Simulation summary

Q: What does GGA-PBEsol give for MnCoB4 (space group Pmm2, No. 25)?
A: The atomic volume is 7.6 Å3/atom.

Task: estimate the PBE+D3(BJ) result for InSbSTe2 (space group R3m).
Answer: atomic volume 28.2 Å3/atom